Li7Mn20O40 (space group Cm) was studied in r2SCAN+U, where its swelling with the Li, against the emptied crystal equals 5.7 %, its mean voltage for removing all the Li equals 3.84 V, its mean binding energy of the Li equals 3.84 eV and its energy above rivals with all the Li removed equals 67 meV per atom.
Li2CuVO4 (space group I-42m) was studied in r2SCAN+U, where its swelling with the Li, against the emptied crystal equals 48.1 %, its mean voltage for removing all the Li equals 3.78 V, its mean binding energy of the Li equals 3.78 eV and its energy above rivals with all the Li removed equals 116 meV per atom.